crystal & space group & method & atomic volume [Å³ per atom] \\
\hline
Ba₃Al₂Sb₄ & Pnma & r2SCAN+rVV10 & 35 \\
K₂CaEuSb₂ & P4̄m2 & r2SCAN+rVV10 & 40 \\
BaPd2PtAs2 & I4/mmm & r2SCAN & 23 \\
TaVPd₁₄ & P4/mmm & r2SCAN & 15 \\
Cs₄GeBr₆ & R3̄c & r2SCAN+rVV10 & 40 \\
RbAg2VBr8 & P-1 & r2SCAN+rVV10 & 28 \\
Tl₄CeBi₃Se₈ & R3̄m & r2SCAN+rVV10 & 30 \\
HfPS & Immm & r2SCAN & 18 \\
Ti₄Nb₂Sn₃C₃ & C2/c & r2SCAN & 15 \\
Cs₃K₂CuSb₂ & R3̄m & r2SCAN+rVV10 & 39 \\
LaCe₂YS₄ & P2/m & r2SCAN & 24 \\
C₇H₃NO₅W & P2₁/c & r2SCAN+rVV10 & 14 \\
YIrGe & P6̄2m & r2SCAN & 18 \\
Sr₂Ir₂InSi & P4mm & r2SCAN & 24 \\
La₂RuPd₃Ge₄ & P4̄m2 & r2SCAN & 19 \\
C₁₃H₂₁ClO₄ & P1̄ & r2SCAN+rVV10 & 8 \\
Ti2RhCu & I4/mmm & r2SCAN & 15 \\
SrRu₄P₁₂ & Im3̄ & r2SCAN & 16 \\
Ca2Rh3IrSi4 & P-4m2 & r2SCAN & 17 \\
Nb₂Pd₃Cu & P4/mmm & r2SCAN & 15 \\
Ba₃O & Cmme & r2SCAN+rVV10 & 54 \\
KSrCu₂F₈ & I4̄ & r2SCAN & 14 \\
KLiThTe3 & P21/m & r2SCAN+rVV10 & 36 \\
LaY4Ag & P4/mmm & r2SCAN & 31 \\